Computed values

## (100) Ga₃Al₂P₅ surface (Imm2, orthorhombic), 7.7 Å film
HSE06 results
valence band maximum below the vacuum level: 6.04 eV

## (112̄0) InAl₃N₂As₂ surface (P3m1, trigonal), 7.3 Å film
HSE06 results
valence band maximum below the vacuum level: 5.38 eV

## Y2Te3 (Fddd), (010) surface, 12.1 Å film
PBEsol results
valence band maximum below the vacuum level: 5.01 eV

## WMo₂S₃Te₃ (Cm, monoclinic), two-dimensional (2D) nanosheet, 1 layer
LDA results
remark: doubtful
valence band maximum below the vacuum level: 6.01 eV

## Sr2AsI, (11-20) film, about 9 Å thick (on the ordered crystal's own axes), with P for the outermost As
HSE06 results
valence band maximum below the vacuum level: 3.75 eV

## MgZn3SSe3 (P3m1), (11-20) surface, 7.9 Å film
HSEsol results
valence band maximum below the vacuum level: 6.69 eV

## NaRhS2 (P-3m1), (11-20) surface, 7.2 Å film
r2SCAN results
valence band maximum below the vacuum level: 4.77 eV

## (100) ZnInNO surface (Pca2₁, orthorhombic), 8.8 Å film
r2SCAN results
valence band maximum below the vacuum level: 5.50 eV

## (101̄0) beta-tricalcium dinitride surface, 3.5 Å film
TASK results
valence band maximum below the vacuum level: 1.44 eV

## (010) CsK₂Cl₃ surface (Immm, orthorhombic), 13.1 Å film
vdW-DF-C09 results
valence band maximum below the vacuum level: 5.67 eV

## (112̄0) BeZn₂Se₂Te surface (P3m1, trigonal), 4.0 Å film
HSE12s results
valence band maximum below the vacuum level: 6.46 eV

## (101̄0) Rb₂NaAs surface (P6₃/mmc, hexagonal), 9.3 Å film
PBEsol results
valence band maximum below the vacuum level: 2.29 eV